DFT results

We ran DFT-r2SCAN on ordered CsBeBr2.5Cl0.5 [Cm] and found that its mean distance from Cl to its nearest neighbour is 2.053 Å and its mean distance from Br to its nearest neighbour is 2.168 Å. We ran DFT-r2SCAN on RbGaCl3 [C2/m] and found that its mean distance from Cl to its nearest neighbour is 2.240 Å.